DFT-HSE06 gives In3AlSeS5 (space group P3_1) a magnetization M of 0.0 μB per atom. DD-r2SCANH with spin-orbit coupling predicts that chalcopyrite CdSiAs2 has an offset of the lowest direct gap above the band gap computed with DD-r²SCANH of 0.00 eV. DFT-r2SCAN gives LiY2SbO6 (space group R3) a bulk modulus of 130 GPa. DFT-r2SCAN gives Na10TaGaP6 (space group P2_1) a modulus of rigidity (G) of 19 GPa and a Young's modulus of 49 GPa. DFT-r2SCAN predicts that ScHf4N5 (space group R-3m) has a cell volume per atom of 12 Å3/atom. HSE06 with spin-orbit coupling where it matters, over all directions predicts that PbAs2O6 (space group P63/mcm) has a me* of 0.38 m₀. HSEsol gives CdBe3Se4 (space group P2_1) a formation energy of -0.9 eV atom⁻¹. DFT-HSE06 gives Ba3HfO5 (space group P3_121) a computed minimum direct energy gap of 4.99 eV, a computed band gap in the presence of spin-orbit coupling of 4.90 eV, a density ρ of 6.62 g/cm³ and a formation energy with respect to competing phases of 82 meV/atom. DFT-HSE06 gives Cu4Ti3O8 (space group R-3m) a computed minimum direct energy gap of 2.05 eV, a density ρ of 4.92 g/cm³ and a formation energy with respect to competing phases of 102 meV/atom. the study of doping limits (r2SCAN, against HSE06's band edges) gives CuIn2PS2 (space group I-4m2) an E_CBM − E_pin for n-type doping of -0.40 eV and a p-type Fermi level limit above Ev of 0.44 eV. G₀W₀@r2SCAN (with r2SCAN's spin-orbit coupling added) gives Na3Ga3As4O12 (space group I-43d) a computed lowest direct energy gap at the G0W0 level including spin–orbit interaction of 6.94 eV and a lowest direct bandgap relative to the fundamental bandgap (one-shot GW with spin-orbit interaction) of 0.00 eV. r2SCAN+rVV10 with independent particles and HSE06's gap predicts that NaHoGe2Te4 (space group Pbam) (gap: HSE06, wavelength: 589, thickness: 500) has a spread of the absorption onset energy E_onset between polarisations of 0.64 eV, an α(589 nm) of 23.22 per μm, a maximum theoretical power conversion efficiency (PCE) of a solar absorber layer 500 nm thick of 32.0 % and an ion-clamped dielectric constant within the independent-particle approximation (IPA) of 12.83. DFT-HSE06 gives Mg2TiO4 (space group P2/c) a computed minimum direct energy gap of 4.96 eV. DFT-r2SCAN gives a Zr3Pt2CuIn2Sb(010) slab (space group Cm) a surface energy σ of 1.8 J/m2. DFT-HSE06 gives NaAgNi2V2O8 (space group P-1) a computed E_gap of 3.8 eV. r2SCAN+D4 gives CdGe2I2Br4 (space group P-3m1) a density ρ of 4.84 g/cm³ and a formation energy with respect to competing phases of 15 meV/atom. DFT-r2SCAN gives a Hf2Ru4SnSi(113) slab (space group P4/mmm) a surface energy σ of 2.4 J/m2. HSEsol gives BaMg16Zn15Te32 (space group C2) a computed E_gap of 2.4 eV. r2SCAN+rVV10 predicts that Sr4SnO6 (space group R-3c) has a formation energy of -2.8 eV atom⁻¹. DFT-HSE06 predicts that Y3AlThGe3O14 (space group R-3m) has a computed minimum direct energy gap of 5.61 eV and a computed band gap in the presence of spin-orbit coupling of 5.33 eV. r2SCAN+rVV10 gives ReN2H (space group P3m1) a magnetization M of 0.0 μB per atom. r2SCAN+rVV10 predicts that PtAs2 (space group Pbca) has a modulus of rigidity (G) of 92 GPa and a Young's modulus of 230 GPa. DFT-HSE06 predicts that CaMgMo6S8 (space group P-1) has a computed band gap in the presence of spin-orbit coupling of 2.00 eV. DFT-r2SCAN predicts that TaMo2N4 (space group P-3m1) has a density ρ of 9.09 g/cm³, a formation energy with respect to competing phases of 535 meV/atom, a cohesion energy of 5.80 eV atom⁻¹ and a DOS at the Fermi level of 0.48 per eV per atom.